* KGaBr3 in R3c: revPBE+D3(BJ) electronic DOS in a window of about ±0.2 eV centered on the Fermi energy 0.203 states/eV per atom
* BaPd2PSb in P4mm, tetragonal: DFT-PBEsol electronic DOS in a window of about ±0.2 eV centered on the Fermi energy 0.343 states/eV per atom
* Ge9Sn in R3m: GFN1-xTB (tight binding) electronic DOS in a window of about ±0.2 eV centered on the Fermi energy 0.052 states/eV per atom
* Ge3Si2C in P3m1, trigonal, (11-20) biaxial strain, ε = +2%: DFT (LDA) electronic DOS in a window of about ±0.2 eV centered on the Fermi energy 0.096 states/eV per atom
* CaOsO2Se in P4/mmm, at 6 GPa: DFT-r2SCAN (remark: doubtful) electronic DOS in a window of about ±0.2 eV centered on the Fermi energy 0.427 states/eV per atom
* hcp palladium in P6_3/mmc, hexagonal, applied [1-100]–[0001] shear of +4.5%: DFT-r2SCAN electronic DOS in a window of about ±0.2 eV centered on the Fermi energy 2.193 states/eV per atom, mean Fermi velocity ⟨v_F⟩ 2.368 10⁵ m/s, elastic strain energy 2.717 meV atom⁻¹, shear stress 1.196 GPa
* TiNb2TaC4 in P2/m, monoclinic: DFT-PBE electronic DOS in a window of about ±0.2 eV centered on the Fermi energy 0.350 states/eV per atom
* hcp strontium: DFT-PBEsol electronic DOS in a window of about ±0.2 eV centered on the Fermi energy 1.369 states/eV per atom, mean Fermi velocity ⟨v_F⟩ 2.466 10⁵ m/s, ħω_p (directional average) 2.148 eV, bare in-plane plasma frequency ω_p,ab 1.993 eV, Drude ħω_p (c-axis component) 2.430 eV, mean ρ_0 × λ over crystal directions 30.52 10⁻¹⁶ Ω m²
* Fe3Co2Pt in P-3m1, trigonal, using the Fe3Co2Ni cell parameters: DFT (LDA) electronic DOS in a window of about ±0.2 eV centered on the Fermi energy 1.343 states/eV per atom, spin polarization near the Fermi level 40.41 %, maximum local spin moment 1.905 Bohr magnetons
* Zr2CSn MAX phase: WC+SOC electronic DOS in a window of about ±0.2 eV centered on the Fermi energy 0.404 states/eV per atom
* SrCaVO4 in I4mm, tetragonal: DFT-PBEsol electronic DOS in a window of about ±0.2 eV centered on the Fermi energy 0.321 states/eV per atom, spin polarization near the Fermi level 82.52 %, maximum local spin moment 0.764 Bohr magnetons
* ZrNb2CN2 in P-3m1: DFT-PBE electronic DOS in a window of about ±0.2 eV centered on the Fermi energy 0.383 states/eV per atom, ħω_p (directional average) 7.049 eV, bare in-plane plasma frequency ω_p,ab 7.198 eV, Drude ħω_p (c-axis component) 6.741 eV, mean ρ_0 × λ over crystal directions 7.771 10⁻¹⁶ Ω m², ρ_0λ within the basal plane 7.410 10⁻¹⁶ Ω m²
* Na2OsBr6 in Fm-3m, cubic: WC electronic DOS in a window of about ±0.2 eV centered on the Fermi energy 0.493 states/eV per atom, spin polarization near the Fermi level -83.76 %, maximum local spin moment 1.147 Bohr magnetons
* L12 LaPd3: r²SCAN+rVV10 (remark: doubtful) electronic DOS in a window of about ±0.2 eV centered on the Fermi energy 0.233 states/eV per atom
* TiMnN in I-4m2: DFT-PBE electronic DOS in a window of about ±0.2 eV centered on the Fermi energy 0.574 states/eV per atom, spin polarization near the Fermi level -13.69 %, maximum local spin moment 2.817 Bohr magnetons
* TiWN in P3m1, trigonal: WC electronic DOS in a window of about ±0.2 eV centered on the Fermi energy 0.404 states/eV per atom, mean Fermi velocity ⟨v_F⟩ 5.417 10⁵ m/s
* ScAuGe in P6_3mc, hexagonal: PBE+SOC (remark: doubtful) electronic DOS in a window of about ±0.2 eV centered on the Fermi energy 0.173 states/eV per atom
* ZnIn2SiO6 in P4/mmm, tetragonal: DFT-PBEsol electronic DOS in a window of about ±0.2 eV centered on the Fermi energy 0.133 states/eV per atom
* PtCu3 in Pm-3m: DFT-PBE electronic DOS in a window of about ±0.2 eV centered on the Fermi energy 0.444 states/eV per atom, ħω_p (directional average) 6.508 eV, mean ρ_0 × λ over crystal directions 9.016 10⁻¹⁶ Ω m²
* ordered W0.5Mo0.5C in Pmm2, orthorhombic: DFT-r2SCAN electronic DOS in a window of about ±0.2 eV centered on the Fermi energy 0.172 states/eV per atom, mean Fermi velocity ⟨v_F⟩ 5.065 10⁵ m/s
* In2GaTe4 in P3m1, trigonal: r²SCAN+D3(BJ) electronic DOS in a window of about ±0.2 eV centered on the Fermi energy 0.477 states/eV per atom
* Pd2HgCoO4 in C2/m, monoclinic: revTPSS electronic DOS in a window of about ±0.2 eV centered on the Fermi energy 0.417 states/eV per atom
* Li2Au in I4/mcm: DFT-r2SCAN electronic DOS in a window of about ±0.2 eV centered on the Fermi energy 0.278 states/eV per atom
* BiSbSe4 in P-6m2, hexagonal: PBE+D3(BJ) electronic DOS in a window of about ±0.2 eV centered on the Fermi energy 0.682 states/eV per atom